Q: What does HSE06 + SOC give for conduction electrons in trigonal BaMg₅Sb₄ (P3̄m1)?
A: The highest power factor normalised by the relaxation time at 300 K is 12 ×10¹⁰ W/(m K² s), the highest power factor normalised by the relaxation time at 600 K is 31 ×10¹⁰ W/(m K² s) and the highest power factor normalised by the relaxation time at 900 K is 50 ×10¹⁰ W/(m K² s).